DFT results

When a suspended 0.62 nm diameter [001]-oriented nanowire of platinum monosilicide [#62] (12 atoms per unit cell, composition Pt6Si6, T = 300 K, transport along the wire axis) is calculated with r²SCAN (remark: not checked against measurements; partly reconstructed from the ideal cut), the ballistic conductance Gb with EF shifted by -0.2 eV is 1.22 G₀, the ballistic conductance Gb with EF shifted by -0.1 eV is 0.747 G₀, the ballistic conductance Gb with EF shifted by +0.1 eV is 0.780 G₀ and the ballistic conductance Gb with EF shifted by +0.2 eV is 1.32 G₀.
We ran RPBE on rescaled r²SCAN geometries on a suspended 0.82 nm diameter [110]-oriented nanowire of moly disilicide [#139] (18 atoms per unit cell, composition Mo6Si12, T = 300 K, transport along the wire axis) (remark: not checked against measurements; functionals differ widely on its moments; its moments gain little, and may vanish with more k-points) and found that its ballistic conductance Gb with EF shifted by -0.2 eV is 3.12 G₀, its ballistic conductance Gb with EF shifted by -0.1 eV is 5.06 G₀, its ballistic conductance Gb with EF shifted by +0.1 eV is 4.38 G₀ and its ballistic conductance Gb with EF shifted by +0.2 eV is 3.19 G₀.
We ran r²SCAN on a suspended 0.64 nm diameter [0001]-oriented nanowire of elemental ruthenium [#194] (10 atoms per unit cell, T = 300 K, transport along the wire axis) (remark: not checked against measurements; magnetic here, unlike the bulk, perhaps spuriously) and found that its ballistic conductance Gb with EF shifted by -0.2 eV is 4.50 G₀, its ballistic conductance Gb with EF shifted by -0.1 eV is 2.82 G₀, its ballistic conductance Gb with EF shifted by +0.1 eV is 2.70 G₀ and its ballistic conductance Gb with EF shifted by +0.2 eV is 4.22 G₀.
We ran RPBE on rescaled r²SCAN geometries on a suspended 0.97 nm diameter [10-10]-oriented nanowire of tungsten monocarbide [#187] (36 atoms per unit cell, composition W18C18, T = 300 K, transport along the wire axis) (remark: not checked against measurements; a slightly lower magnetic state may exist) and found that its G_ball is 3.23 G₀, its ballistic conductance per unit cross-sectional area is 0.332 ×10¹⁵ S/m², its ballistic conductance per unit area normalised by its bulk value is 1.21 and its bulk-normalized conductivity (CRTA, same τ as bulk) is 0.415.
We ran RPBE on rescaled r²SCAN geometries on a suspended 0.48 nm diameter [110]-oriented nanowire of tungsten silicide [#139] (6 atoms per unit cell, composition W2Si4, T = 300 K, transport along the wire axis) (remark: not checked against measurements; partly reconstructed from the ideal cut; run without spin, though it may be magnetic) and found that its ballistic conductance Gb with EF shifted by -0.2 eV is 2.67 G₀, its ballistic conductance Gb with EF shifted by -0.1 eV is 2.09 G₀, its ballistic conductance Gb with EF shifted by +0.1 eV is 1.22 G₀ and its ballistic conductance Gb with EF shifted by +0.2 eV is 2.90 G₀.
We ran r²SCAN on a suspended 0.8 nm diameter [100]-oriented nanowire of tantalum monoarsenide [#109] (10 atoms per unit cell, composition Ta5As5, T = 300 K, transport along the wire axis) (remark: not checked against measurements) and found that its G_ball is 2.04 G₀, its ballistic conductance per unit cross-sectional area is 0.314 ×10¹⁵ S/m², its ballistic conductance per unit area normalised by its bulk value is 7.68 and its bulk-normalized conductivity (CRTA, same τ as bulk) is 8.92.
We ran r²SCAN on a suspended 1 nm diameter [110]-oriented nanowire of aluminium [#225] (14 atoms per unit cell, T = 300 K, transport along the wire axis) (remark: not checked against measurements) and found that its G_ball is 16.0 G₀, its ballistic conductance per unit cross-sectional area is 1.58 ×10¹⁵ S/m², its ballistic conductance per unit area normalised by its bulk value is 1.15 and its bulk-normalized conductivity (CRTA, same τ as bulk) is 0.926.
When a suspended 0.95 nm diameter [001]-oriented nanowire of titanium monoaluminide [#123] (indices of the four-atom cell, 18 atoms per repeat, as Al9Ti9, 300 K, current along the wire) is calculated with r²SCAN (remark: not checked against measurements; magnetic here, unlike the bulk, perhaps spuriously; a lower magnetic state may have been missed), the G_ball is 2.76 G₀, the ballistic conductance per unit cross-sectional area is 0.301 ×10¹⁵ S/m², the ballistic conductance per unit area normalised by its bulk value is 0.423, the bulk-normalized conductivity (CRTA, same τ as bulk) is 0.247 and the majority-spin fraction of the ballistic conductance is 37 %.
When a free-standing 1.26 nm diameter [111] nanowire of CoAl [Pm-3m] (54 atoms per repeat, as Al27Co27, 300 K, current along the wire) is calculated with r²SCAN on rescaled PBEsol geometries (remark: not checked against measurements; functionals differ widely on its moments; the k-mesh may miscount a channel), the ballistic conductance Gb with EF shifted by -0.2 eV is 8.09 G₀, the ballistic conductance Gb with EF shifted by -0.1 eV is 8.58 G₀, the ballistic conductance Gb with EF shifted by +0.1 eV is 7.00 G₀ and the ballistic conductance Gb with EF shifted by +0.2 eV is 6.99 G₀.
We ran PBEsol on rescaled r²SCAN geometries on a suspended 0.57 nm diameter [100]-oriented nanowire of ruthenium monosilicide [#221] (6 atoms per unit cell, composition Ru3Si3, T = 300 K, transport along the wire axis) (remark: not checked against measurements) and found that its G_ball is 2.45 G₀, its ballistic conductance per unit cross-sectional area is 0.746 ×10¹⁵ S/m², its ballistic conductance per unit area normalised by its bulk value is 1.64 and its bulk-normalized conductivity (CRTA, same τ as bulk) is 0.683.
When a suspended 0.79 nm diameter [0001]-oriented nanowire of dipalladium silicide [#189] (12 atoms per unit cell, composition Pd8Si4, T = 300 K, transport along the wire axis) is calculated with RPBE on rescaled r²SCAN geometries (remark: not checked against measurements; very sensitive to the Fermi level), the G_ball is 2.68 G₀, the ballistic conductance per unit cross-sectional area is 0.418 ×10¹⁵ S/m², the ballistic conductance per unit area normalised by its bulk value is 0.880 and the bulk-normalized conductivity (CRTA, same τ as bulk) is 0.368.
When a suspended 1.34 nm diameter [110]-oriented nanowire of columbium [#229] (36 atoms per unit cell, T = 300 K, transport along the wire axis) is calculated with RPBE on rescaled r²SCAN geometries (remark: not checked against measurements; functionals differ widely on its moments; the k-mesh may miscount a channel), the ballistic conductance Gb with EF shifted by -0.2 eV is 10.6 G₀, the ballistic conductance Gb with EF shifted by -0.1 eV is 11.2 G₀, the ballistic conductance Gb with EF shifted by +0.1 eV is 9.91 G₀ and the ballistic conductance Gb with EF shifted by +0.2 eV is 10.7 G₀.
When a suspended 0.45 nm diameter [10-10]-oriented nanowire of niobium disilicide [#180] (9 atoms per unit cell, composition Nb3Si6, T = 300 K, transport along the wire axis) is calculated with PBEsol + non-self-consistent spin-orbit coupling on rescaled r²SCAN geometries (remark: not checked against measurements; partly reconstructed from the ideal cut; very sensitive to the Fermi level), the G_ball is 1.49 G₀, the ballistic conductance per unit cross-sectional area is 0.735 ×10¹⁵ S/m², the ballistic conductance per unit area normalised by its bulk value is 2.11 and the bulk-normalized conductivity (CRTA, same τ as bulk) is 3.20.
When a free-standing 0.58 nm diameter [010] nanowire of IrSi [Pnma] (6 atoms per repeat, as Ir3Si3, 300 K, current along the wire) is calculated with r²SCAN (remark: not checked against measurements; magnetic here, unlike the bulk, perhaps spuriously; its moments gain little, and may vanish with more k-points), the G_ball is 1.86 G₀, the ballistic conductance per unit cross-sectional area is 0.552 ×10¹⁵ S/m², the ballistic conductance per unit area normalised by its bulk value is 0.811, the bulk-normalized conductivity (CRTA, same τ as bulk) is 0.707 and the majority-spin fraction of the ballistic conductance is 48 %.
When a suspended 0.83 nm diameter [2-1-10]-oriented nanowire of molybdenum monophosphide [#187] (12 atoms per unit cell, composition Mo6P6, T = 300 K, transport along the wire axis) is calculated with RPBE on rescaled r²SCAN geometries (remark: not checked against measurements; functionals differ widely on its moments), the G_ball is 4.16 G₀, the ballistic conductance per unit cross-sectional area is 0.596 ×10¹⁵ S/m², the ballistic conductance per unit area normalised by its bulk value is 0.986, the bulk-normalized conductivity (CRTA, same τ as bulk) is 0.567 and the majority-spin fraction of the ballistic conductance is 57 %.
We ran RPBE on rescaled r²SCAN geometries on a suspended 1.16 nm diameter [100]-oriented nanowire of rhodium aluminide [#221] (24 atoms per unit cell, composition Al12Rh12, T = 300 K, transport along the wire axis) (remark: not checked against measurements) and found that its G_ball is 10.7 G₀, its ballistic conductance per unit cross-sectional area is 0.757 ×10¹⁵ S/m², its ballistic conductance per unit area normalised by its bulk value is 1.58 and its bulk-normalized conductivity (CRTA, same τ as bulk) is 1.18.
When a suspended 1.06 nm diameter [100]-oriented nanowire of metallic silver [#225] (21 atoms per unit cell, T = 300 K, transport along the wire axis) is calculated with RPBE on rescaled r²SCAN geometries (remark: not checked against measurements), the G_ball is 9.76 G₀, the ballistic conductance per unit cross-sectional area is 0.813 ×10¹⁵ S/m², the ballistic conductance per unit area normalised by its bulk value is 0.988 and the bulk-normalized conductivity (CRTA, same τ as bulk) is 0.764.
When a suspended 1.55 nm diameter [110]-oriented nanowire of scandium trialuminide [#221] (64 atoms per unit cell, composition Al48Sc16, T = 300 K, transport along the wire axis) is calculated with r²SCAN (remark: not checked against measurements), the ballistic conductance Gb with EF shifted by -0.2 eV is 9.45 G₀, the ballistic conductance Gb with EF shifted by -0.1 eV is 6.56 G₀, the ballistic conductance Gb with EF shifted by +0.1 eV is 8.57 G₀ and the ballistic conductance Gb with EF shifted by +0.2 eV is 6.99 G₀.
We ran PBEsol + non-self-consistent spin-orbit coupling on rescaled r²SCAN geometries on a suspended 0.95 nm diameter [10-10]-oriented nanowire of osmium [#194] (24 atoms per unit cell, T = 300 K, transport along the wire axis) (remark: not checked against measurements; functionals differ widely on its moments; run without spin, though it may be magnetic) and found that its ballistic conductance Gb with EF shifted by -0.2 eV is 4.46 G₀, its ballistic conductance Gb with EF shifted by -0.1 eV is 4.98 G₀, its ballistic conductance Gb with EF shifted by +0.1 eV is 4.68 G₀ and its ballistic conductance Gb with EF shifted by +0.2 eV is 4.56 G₀.
We ran RPBE on rescaled r²SCAN geometries on a free-standing 1.35 nm diameter [110] nanowire of CuAl2 [I4/mcm] (84 atoms per repeat, as Al56Cu28, 300 K, current along the wire) (remark: not checked against measurements; the k-mesh may miscount a channel) and found that its G_ball is 8.68 G₀, its ballistic conductance per unit cross-sectional area is 0.454 ×10¹⁵ S/m², its ballistic conductance per unit area normalised by its bulk value is 0.515 and its bulk-normalized conductivity (CRTA, same τ as bulk) is 0.207.
We ran r²SCAN on a suspended 1.16 nm diameter [110]-oriented nanowire of rhodium monosilicide [#198] (54 atoms per unit cell, composition Rh27Si27, T = 300 K, transport along the wire axis) (remark: not checked against measurements) and found that its G_ball is 2.40 G₀, its ballistic conductance per unit cross-sectional area is 0.177 ×10¹⁵ S/m², its ballistic conductance per unit area normalised by its bulk value is 1.81 and its bulk-normalized conductivity (CRTA, same τ as bulk) is 0.873.
When a suspended 0.76 nm diameter [100]-oriented nanowire of titanium monosilicide [#62] (20 atoms per unit cell, composition Ti10Si10, T = 300 K, transport along the wire axis) is calculated with RPBE on rescaled r²SCAN geometries (remark: not checked against measurements; functionals differ widely on its moments), the ballistic conductance Gb with EF shifted by -0.2 eV is 0.655 G₀, the ballistic conductance Gb with EF shifted by -0.1 eV is 1.03 G₀, the ballistic conductance Gb with EF shifted by +0.1 eV is 1.95 G₀ and the ballistic conductance Gb with EF shifted by +0.2 eV is 1.46 G₀.
We ran RPBE on rescaled r²SCAN geometries on a suspended 0.6 nm diameter [111]-oriented nanowire of AlMo3 [#223] (16 atoms per unit cell, composition Al4Mo12, T = 300 K, transport along the wire axis) (remark: not checked against measurements; functionals differ widely on its moments; its moments gain little, and may vanish with more k-points) and found that its G_ball is 0.918 G₀, its ballistic conductance per unit cross-sectional area is 0.247 ×10¹⁵ S/m², its ballistic conductance per unit area normalised by its bulk value is 0.492, its bulk-normalized conductivity (CRTA, same τ as bulk) is 0.166 and its majority-spin fraction of the ballistic conductance is 51 %.
When a suspended 1.2 nm diameter [110]-oriented nanowire of ruthenium monoaluminide [#221] (36 atoms per unit cell, composition Al18Ru18, T = 300 K, transport along the wire axis) is calculated with PBEsol on rescaled r²SCAN geometries (remark: not checked against measurements; functionals differ widely on its moments), the G_ball is 6.17 G₀, the ballistic conductance per unit cross-sectional area is 0.424 ×10¹⁵ S/m², the ballistic conductance per unit area normalised by its bulk value is 0.310, the bulk-normalized conductivity (CRTA, same τ as bulk) is 0.0901 and the majority-spin fraction of the ballistic conductance is 50 %.